Task: estimate the r²SCAN+U result for trigonal Ni2Mn2Cr2O9 (nickel manganese chromium oxide) (P-3c1, No. 165).
Answer: V/N 9.5 Å3/atom

Q: What does HSE06 give for Ge2W2Mo3N4Te6S2 (P3)?
A: The V/N is 21.6 Å3/atom.

Task: estimate the HSE06+D3 result for trigonal Pb2Bi2Te3Se2 (P-3m1, No. 164).
Answer: V/N 30.3 Å3/atom

Q: What does r²SCAN give for TaNbC (P3m1)?
A: The V/N is 14.0 Å3/atom.

Task: estimate the r²SCAN+rVV10 result for orthorhombic PbSe4 (lead selenide) (P212121, No. 19).
Answer: V/N 28.3 Å3/atom

Task: estimate the r²SCAN result for rhombohedral ordered LiIn0.5Al0.5 (R-3m, No. 166).
Answer: V/N 17.8 Å3/atom

Task: estimate the r²SCAN result for Ti4O3N (Pm-3m).
Answer: V/N 9.7 Å3/atom

Task: estimate the r²SCAN result for rhombohedral MgZn4InAlO8 (R3m, No. 160).
Answer: V/N 11.5 Å3/atom

Task: estimate the HSEsol result for triclinic Tl2Hg4AlCl9 (thallium mercury aluminum chloride) (P1, No. 1).
Answer: V/N 31.3 Å3/atom

Q: What does r²SCAN give for trigonal BaLaY3Si3O13 (P-3, No. 147)?
A: The V/N is 13.2 Å3/atom.

Q: What does HSE06 give for Be5C2N6 (C222)?
A: The V/N is 6.1 Å3/atom.

Task: estimate the r²SCAN+rVV10 result for monoclinic Au2SbAsTe2 (P21/c, No. 14).
Answer: V/N 26.1 Å3/atom

Task: estimate the r²SCAN result for Pr2RuCd4 (P4/nmm).
Answer: V/N 23.2 Å3/atom

Q: What does r²SCAN give for cubic Na-Ca-Bi compound NaCaBi (F-43m, No. 216)?
A: The V/N is 34.9 Å3/atom.

Q: What does HSE06 give for Zn2TeS (I-42d)?
A: The V/N is 24.1 Å3/atom.

Q: What does HSE06 give for orthorhombic Ca3Si2C2 (Cmmm, No. 65)?
A: The V/N is 20.6 Å3/atom.